When AuRbS$_2$Se (C2/c, No. 15) is calculated with PBEsol, the average volume per atom is 26.9 A^3/atom. We ran PBEsol on Bi$_2$O$_2$Te (I4/mmm, No. 139) (+0.8% biaxial strain in the (001) plane) and found that its average volume per atom is 20.0 A^3/atom. We ran WC on ZrFe4Pd (F-43m) and found that its average volume per atom is 13.1 A^3/atom. We ran HISS on Ca2InGaAs2 (P4mm) (at 3 GPa) and found that its average volume per atom is 24.7 A^3/atom. When AgCaMgY (F$\bar{4}$3m, No. 216) is calculated with HSE06, the average volume per atom is 26.8 A^3/atom. When IrNb$_6$Sn (Pm$\bar{3}$, No. 200) is calculated with SCAN, the average volume per atom is 17.6 A^3/atom. We ran PBEsol on CdMg$_5$O$_6$ (P$\bar{3}$m1, No. 164) and found that its average volume per atom is 10.0 A^3/atom. When CsBeBr3 (C2/m) is calculated with optPBE-vdW, the average volume per atom is 33.6 A^3/atom.